Simulation summary

Formula, Symmetry, System, Functional, Remark, Result
intermediate in the aqueous cleavage of the Y-O bond of Y(OH)2(H2O)-OSi(OH)3 (a cluster model of a silicate of Y) by HF with H3O⁺, -, "3 further explicit waters, etchant at 1 mol/L, its parts already together, a path on which the metal first binds the new group; at this point: with the bond whole and a new group other than water on the metal", ωB97M-V/SMD//B3LYP-D4, -, Y-O Wiberg bond order (bond to the leaving group) 0.61; intrinsic atomic orbital charge on the central Y 1.46 e; intrinsic atomic orbital charge on the leaving O -1.00 e; Y-F Wiberg bond order (new bond) 0.51
In-Ga-O in the amorphous phase (In:Ga at. ratio 1:1), -, "O atom (bonded to 1 In and 2 Ga at 1.85 to 2.24 Å), no defects, quench #6", HSE06 on r2SCAN geometries, such values missed their lab check; a learned potential made the glass, quadrupole coupling C_Q of ¹⁷O -4.65 MHz
zinc oxide, -, "complex formed by a Cu substitutional on Zn and a Li substitutional on Zn, charge 0, spin 1, about Cs symmetry, nucleus: Cu with 4 O at 1.85 to 1.92 Å, part of the defect and with the most spin", PBEsol on HSE06 geometries, "transition-metal guests' couplings missed their lab check; much of the isotropic part may be the PAW potential's error; the orbital term is left out, and may be large", isotropic ⁶³Cu hyperfine coupling a -131 MHz
"SiH3Cl* dissociation to SiH3* + Cl* over Si-precovered, Si-terminated tetragonal WSi2(112) (14.5 adatoms/nm²)", -, supercell area of 1.24 nm², harmonic transition-state theory on rev-vdW-DF2, this method missed its lab check on clean surfaces' barriers; the surface itself rearranges; the layer rearranges into a lower form than its reference; an adsorbed state may be short-lived; the search may have missed a lower arrangement of the layer, log10 of the forward rate constant in s⁻¹ (200 °C) 5.9; log10 of the forward rate constant in s⁻¹ (300 °C) 6.9; log10 of the forward rate constant in s⁻¹ (400 °C) 7.6
interface-adjacent H interstitial in the Al2O3/In0.5Ga0.5As(110) heterostructure, -, "8.0 Å into the In0.5Ga0.5As from interface 2, the lower (110) face of In0.5Ga0.5As against Al2O3, bonded to 1 As at charge +1, bonded to 1 Ga at charge -1", TASK, one site in one model; shallow levels aren't counted, stable charge with the Fermi level at the VBM of In0.5Ga0.5As 1 e; stable charge with the Fermi level at the CBM of In0.5Ga0.5As -1 e
O vacancy in the near-interface region of SiO2 on strained Si0.75Ge0.25(001) (matched to Si), -, "in the Si0.75Ge0.25, 0.3 Å away from interface 1", HSE06, one site in one model; shallow levels aren't counted, stable charge across the gap of Si0.75Ge0.25 0.00 e
"CoSi2(111) without adsorbates, its outer trilayer consisting of one Co plane between two Si planes", -, "Cl atom (bonded to Si and Co of the surface) of reacted GaCl3 (split into Cl2Ga (on Co and Si) and Cl (on Co and Si)), adsorption density 0.91 nm⁻²", r2SCAN+rVV10, other products may be lower, bond length Cl-Si (to the surface) 2.16 Å; bond length Cl-Co (to the surface) 2.40 Å; height above the adsorbate-free surface's top heavy atom 1.7 Å
amorphous phase of In-Ga-Zn-O with 2:1:2 cation stoichiometry, -, "O atom (of a hydroxyl; neighbours Zn at 2.07 Å (which has 4 O), In at 2.27 Å (6 O), In at 2.37 Å (6 O); H at 0.970 Å; 0.97 Å from the defect) at interstitial H (charge +1; as a hydroxyl; nearest metals Zn at 2.4 Å, In at 2.7 Å, In at 2.7 Å, In at 2.8 Å and Zn at 2.9 Å)", r2SCAN with a full core hole, such values missed their lab check; a learned potential made the glass, shift of the onset of the O K-edge absorption (relative to the same atom without the defect) 1.78 eV; shift of the centroid of the O K-edge absorption (relative to the same atom without the defect) 0.83 eV
bare Co(0001), -, "ordered monolayer of the carboxylic acid C11H5F17O2 (R-COOH → RCOO* + ½ H2, R = 1H,1H,2H,2H-perfluorodecyl), 2.72 molecules per nm², 1 per cell", BEEF-vdW on rev-vdW-DF2 geometries, not checked against measurements, "reaction energy per molecule (from the uncoated surface and the gas, negative if favourable) -1.50 eV; work function of the uncoated surface 5.14 eV"
gas-phase conversion of GaH(C2H5)2 to GaH2(C2H5) via protonolysis by H2 with release of C2H6, -, -, CCSD(T)//ωB97X-D3(BJ), "the same calculation in ωB97M-V missed its lab check on activation energies; its basis overbinds saddles with such heavy atoms, so the barrier is probably too low", "activation enthalpy at 298 K (from separated reactants, singlet path) 126.6 kJ/mol"
Sn_4 cluster on the clean W-terminated WC(0001) surface, -, "most stable configuration found, no reaction with the surface", RPBE, "the same calculation in r2SCAN+rVV10 missed its lab check; a larger cell may hold a lower, longer shape", binding energy per atom against isolated adatoms (positive if bound) 0.39 eV; energy to detach one atom as an isolated adatom 0.38 eV; binding energy per atom against free atoms (positive if bound) 3.81 eV; energy to split into adsorbed clusters of 2 and 2 atoms 0.42 eV
adsorbate-free Mo(110), -, "band of the symmetric Mo-C stretch of CH2 bonded to C and three Mo (mixed with the skeletal bend at Mo bonded to C and 10 Mo; one mode per cell) at the reacting site after the step Et* → CH2=CH2* + H* (earlier: Et is adsorbed alone), 1.1 nm² surface cell", PBEsol, such values missed their lab check in r2SCAN+rVV10; the product may have lower forms, harmonic wavenumber 404 cm-1
OH-covered amorphous HfO2 (6.7 nm⁻²) whose OH was then replaced by Cl at 5.0 nm⁻², -, "recoil ejection of HfCl from the surface, outward normal recoil direction for the entire HfCl unit, held by 3 Hf-O and 2 Hf-Cl bonds to the surface, Hf 2.36 Å below the uppermost atom, 1.19 nm² slab at 0 K", r2SCAN molecular dynamics, "not checked against measurements; may be off, as the trajectory didn't conserve energy well; a learned potential made the glass; the threshold for a recoil of one of its atoms alone could be quite different", threshold recoil energy (at which the Hf leaves as HfClO(OH)) 12.6 eV
hexagonal La2O3, P-3m1, "Si on La's site next to interstitial O, charge +2, spin 1/2, about Cs symmetry, nucleus: La with 7 O at 2.33 to 2.69 Å, 3.55 Å from the atom with the most spin", r2SCAN on HSE06 geometries, -, net spin on the atom (in its Voronoi cell) 0.007 electrons
In-Ga-O in the amorphous phase (In:Ga at. ratio 1:2), -, "O atom (neighbours Ga at 1.80 Å (which has 5 O), Ga at 1.89 Å (6 O), In at 2.14 Å (6 O)), quenched, defect-free, sample ID 2, 1 eV broadening applied, energy calibrant: measured ZnO peak", r2SCAN with half a core hole, such values missed their lab check; a learned potential made the glass, onset of the O K-edge absorption (where the cross-section reaches 0.25 Mb) 532.50 eV; centroid of the O K-edge absorption (over 528 to 548 eV) 539.55 eV; peak energy of the O K-edge absorption (1st of 2 peaks) 535.0 eV; peak energy of the O K-edge absorption (2nd of 2 peaks) 539.4 eV
gaseous MnCp(CO)(NH3)⁻, -, "in loosely held pieces, anion of: ammine(carbonyl)(cyclopentadienyl)manganese", ωB97M-V//ωB97X-D3(BJ), spin-contaminated, ground-state spin multiplicity 4
molybdenite (molybdenum disulphide), "P63/mmc, hexagonal", "complex formed by a C substitutional on S and a Re substitutional on Mo, 2H, expt. lattice constants, q = 0, Cs defect symmetry", PBEsol, -, bond length C-Re (at the defect) 2.013 Å
biaxially strained (+3.0%) clean Si(001)-(2×1), -, "neutral Ge atom on Si's site, 2.51 nm² supercell", r2SCAN+rVV10, this method missed its lab check, segregation energy from the ninth atomic layer to the second atomic layer (negative if favourable) -0.04 eV
the aqueous cleavage of the Si-O bond of Si(OH)2-O in the ring Si(OH)2O(SiH2O) (a cluster model of strained SiO2) by HO2⁻ (keeping its O-O bond), -, "3 further explicit waters, etchant at 1 mol/L, associative path", ωB97M-V/SMD//B3LYP-D4, this method missed its lab check; another of the molecules may react from a side branch more easily, gas-phase electronic part of the Gibbs energy barrier at 25 °C 62.9 kJ/mol; continuum solvation part of the Gibbs energy barrier at 25 °C -20.6 kJ/mol; zero-point part of the Gibbs energy barrier at 25 °C -8.2 kJ/mol; thermal enthalpy part of the Gibbs energy barrier at 25 °C -1.6 kJ/mol; entropic (-TΔS) part of the Gibbs energy barrier at 25 °C 3.0 kJ/mol
wurtzite ZnO alloyed with Cd at 25% of the cation sites, -, "(0001) thin film, in-plane biaxial strain +3%, one Zn36Cd12O48 quasirandom supercell, homogeneous ferroelectric switching along the path through the planar h-BN-like configuration", r²SCAN, not checked against measurements, "switching barrier 104.2 meV per formula unit; energy of the reversed state relative to the start, with the dopants left in place 0.7 meV per formula unit; spontaneous polarization (half the charge switched along c) 64.7 μC/cm²"
the aqueous oxidation of the Ge-H bond of GeH(SiH3)2-H (a cluster model of SiGe) by H2O2 with HF, -, "3 further explicit waters, etchant at 1 mol/L, its parts already together, one-step oxidation", PBE0-D3(BJ)/SMD//B3LYP-D4, this method missed its lab check, "Gibbs energy of the reactant complex relative to the separated reactants (25 °C) 25.3 kJ/mol; Gibbs energy of the transition state relative to the separated reactants (Ge-O forms, H-O forms, Ge-H breaks, O-O breaks and H transfer, 25 °C) 116.9 kJ/mol; Gibbs energy of the product complex relative to the separated reactants (25 °C) -338.5 kJ/mol"
CH3OH(ads) → CH3O(ads) + H(ads) on Ir(211) at a F precoverage of 12.8 nm⁻², -, supercell area of 1.09 nm², harmonic transition-state theory on optB88-vdW//rev-vdW-DF2, "the same calculation in rev-vdW-DF2 missed its lab check on clean surfaces' barriers; the barrier may be far too high, as the path may not begin at the reactant's lowest pose", log10 of the forward rate constant in s⁻¹ (200 °C) -5.6; log10 of the forward rate constant in s⁻¹ (300 °C) -2.4; log10 of the forward rate constant in s⁻¹ (400 °C) -0.1
"initially bare α-quartz SiO2(0001), closed by siloxane bridges, then modified (added HF: 3.5 per nm²)", -, "recoil ejection of SiF(OH) from the surface, kick along the outward normal to the group SiF(OH) as a whole, which has 2 Si-O bonds to the surface and whose Si lies 2.08 Å below the highest atom, 1.44 nm² cell at 0 K, one trajectory after a recoil of 19.79 eV, the departing fragment being the kicked atoms with any ligands that hung on them, less any that have broken away", r2SCAN molecular dynamics, -, magnetic moment within the departing fragment's atomic spheres (at 7.01 fs) 0.00 μB; magnetic moment within the departing fragment's atomic spheres (at 14.2 fs) 0.00 μB; magnetic moment within the departing fragment's atomic spheres (at 23.18 fs) 0.00 μB; magnetic moment within the departing fragment's atomic spheres (at 35.92 fs) 0.00 μB; magnetic moment within the departing fragment's atomic spheres (at 66.17 fs) 0.00 μB; magnetic moment within the departing fragment's atomic spheres (at 119.6 fs) 0.00 μB
"Al_Zn-doped Zn2SnO4 (P4122) at 6.25% site fraction, 1.5×10²¹ Al/cm³", -, "neutral dopant in a periodic supercell, site coordinated by 6 O, undoped r2SCAN lattice parameters, site symmetry 2, without SOC", r²SCAN, not checked against measurements, shift of the valence band edge on doping (aligned at the host's cores) -0.083 eV; spectral weight kept by the valence band edge 87 %; share of the valence band edge on Al 0.1 %; shift of the conduction band edge on doping (aligned at the host's cores) -0.085 eV; spectral weight kept by the conduction band edge 100 %; share of the conduction band edge on Al 1.0 %
alpha-aluminum oxide, -, "complex formed by an Y substitutional on Al and an O-site vacancy, N↑ − N↓ equivalent to 1 μB at q = -1 and 0 μB at q = -2", DD-r2SCAN, the spin is unsure, transition level above valence band (-1/-2) 9.09 eV; transition level below conduction band (-1/-2) 1.06 eV
amorphous ZnSnO3, -, "one Ne atom, at one cell's bottleneck, in a ring of 4 Sn, 1 Zn and 5 O atoms, centred 1.63 Å from the nearest atom of the undisturbed glass, closest contact Ne to O 2.20 Å", r2SCAN+rVV10, not checked against measurements; a learned potential made the glass; the energy may include a settling of the glass, "barrier to permeation (highest point of the easiest path through the glass, relative to the free gas) 2.10 eV; zero-point correction to the barrier to permeation 0.04 eV"
"hydroxylated bixbyite In2O3(111), with 3.4 bridging OH per nm²", -, "C atom (in C3H9Si; bonded to 3 H and Si; one of 3 alike) of reacted SiMe3Cl (split into C3H9Si (on O) and Cl (on In)), coverage 0.56 per nm²", r2SCAN+rVV10, other products may be lower, bond length C-H 1.09 Å; bond length C-Si 1.87 Å; height above the adsorbate-free surface's top heavy atom 2.4 Å
ordered AlSb0.125As0.875, "F-43m, cubic", "Ru substitutional on Al, site 16e of an ordered alloy, neighbours 3×As and 1×Sb, ⟨d⟩ = 2.49 Å", DD-RSH-CAM, -, zero phonon line (electron capture at charge +1) 1.04 eV; relaxation energy (electron capture at charge +1) 0.22 eV; mean phonon energy (electron capture at charge +1) 29 meV; lower bound on the Huang Rhys factor (electron capture at charge +1) 7.7; classical barrier to nonradiative capture (electron capture at charge +1) 0.77 eV; emission peak if radiative (electron capture at charge +1) 0.82 eV
gallium nitride, -, "complex formed by a Fe substitutional on Ga and a Li substitutional on Ga, charge 0, spin 5/2, about C1 symmetry, nucleus: N with 1 Fe at 1.85 Å, 2 Ga at 1.95 to 1.96 Å and 1 Li at 2.15 Å, 1.85 Å from the atom with the most spin", HSE06, the ground state is unsure; may be spin-contaminated, principal ¹⁴N hyperfine value (smallest in size) 6.15 MHz; principal ¹⁴N hyperfine value (middle in size) -8.13 MHz; principal ¹⁴N hyperfine value (largest in size) 8.29 MHz; core-polarization part of the isotropic ¹⁴N hyperfine coupling 3.19 MHz
adsorbate-free Al(111), -, "O atom (bonded to N, and to Al of the surface) of intact adsorbed N2O, adsorption density 0.91 nm⁻²", r2SCAN+rVV10, "at best metastable, as a reacted form is lower", bond length O-N 1.31 Å; bond length O-Al (to the surface) 1.91 Å; height above the adsorbate-free surface's top heavy atom 2.3 Å
amorphous Al2SiO5, -, "reaction Si-O + HCl → Si-Cl + H-O of one molecule with one Si-O bond, at one 1.57 Å bond picked for a low transition state, with the attacked Si bonded to 4 O, and the leaving O to 1 Si and 1 Al at an angle of 134° to the bond", PBE0-D3(BJ) on r2SCAN+rVV10 geometries, a learned potential made the glass, "calculated gap of the cell at Γ (before the molecule comes) 6.62 eV; calculated gap of the cell at Γ (with the molecule beside it, before it reacts) 6.51 eV"
interstitial N2 in an amorphous In–Ga–Zn oxide with atomic ratio In:Ga:Zn = 2:1:3, -, mean across sites adjacent to voids, HSE06 + transition-state theory with r2SCAN prefactors, a learned potential made the glass; not checked against measurements; a lower hop is often missed; one hop doesn't show how mobile it is, "log10 of the lowest-barrier hop's rate per second (charge 0, N2 moves to another place, at 100 °C) -11.0; log10 of the lowest-barrier hop's rate per second (charge 0, N2 moves to another place, at 250 °C) -4.2; log10 of the lowest-barrier hop's rate per second (charge 0, N2 moves to another place, at 400 °C) -0.4"